{"formula": "ordered In₀.₂Al₀.₈As₀.₆Sb₀.₄", "sg": "Cm, monoclinic", "xc": "DFT (PBEsol)", "lowest ω_opt(Γ) (< 0 if imaginary) [cm^-1]": 49.74}
{"formula": "Nb3In", "sg": "P4/mmm", "case": "neutral Nb-on-In antisite, 32-atom cell, Nb-rich", "xc": "r2SCAN+D3(BJ)", "energy of formation [eV]": 0.29}
{"formula": "SrCu₃", "sg": "R3̄m, rhombohedral", "xc": "DFT (PBEsol)", "mean atomic volume [Å³ per atom]": 19.3}
{"formula": "Ti₂Mo₃", "sg": "R3̄m, rhombohedral", "case": "Cr_{Mo} center (8-fold site), site fraction 1/21", "xc": "r2SCAN+rVV10", "mean density of states in a window of roughly ±0.4 eV centred on EF [states/eV per atom]": 0.982}
{"formula": "trirutile nickel tantalate(001) slab", "case": "film thickness 9.0 Å", "xc": "HSEsol", "calculated band gap [eV]": 3.81}
{"formula": "UCoGe", "sg": "Pnma, orthorhombic", "xc": "PBEsol+SOC", "mean density of states in a window of roughly ±0.4 eV centred on EF [states/eV per atom]": 1.713, "maximum atom-resolved spin moment [Bohr magnetons]": 1.008, "largest absolute orbital contribution to an atom's magnetic moment [Bohr magnetons]": 0.891}
{"formula": "MoRu2", "sg": "P63/mmc", "case": "(0001) surface, 13.0 Å film", "xc": "hybrid DFT (HSE06)", "mean density of states in a window of roughly ±0.2 eV centred on EF [states/eV per atom]": 0.764}
{"formula": "Sr₆Pt₂Au(101̄0) slab", "sg": "P3̄1m, trigonal", "case": "film thickness 12.9 Å", "xc": "hybrid DFT (HSE06)", "calculated band gap [eV]": 0.00}